Computed values

When a Zn atom (neighbours O at 1.91, 1.94 and 1.98 Å; H at 1.71 Å; nearest metal Zn at 2.87 Å; 1.71 Å from the defect) at interstitial H (charge -1; as H on metal; nearest metals Zn at 1.7 Å, In at 1.9 Å, Zn at 2.7 Å, In at 2.9 Å and Ga at 3.3 Å) in InGaZnO4 in the amorphous phase is calculated with r2SCAN (remark: not checked against measurements; a learned potential made the glass; usually not the lowest form at this charge; includes a lasting rearrangement of the glass; without the cell's charged background, about 0.2 eV higher per unit of positive charge; with the core hole its sign may differ), the initial-state Zn 1s binding-energy shift (relative to its element's mean in the defect-free film) is 0.40 eV and the initial-state Zn 1s binding-energy shift (relative to the same atom without the defect) is 0.05 eV.